DFT results

| Crystal | Space group | Case | Method | Remark | W<sub>sep</sub>(with Pt) − W<sub>sep</sub>(pure) per Pt atom for rigid cleavage [eV] | Ideal cleavage strength (rigid separation) [GPa] | Relative change in cohesive strength (peak traction) vs. the pure crystal [%] |
|---|---|---|---|---|---|---|---|
| Al | Fm-3m | cleavage through a sheet of Pt on Al sites in the (111) plane, 3.63 Pt per nm² or 1 per 4 primitive cells of the plane, neutral cell, cut between atomic planes 2.30 Å apart | DFT (r2SCAN) | not checked against measurements | 0.18 | 15.0 | 10.0 |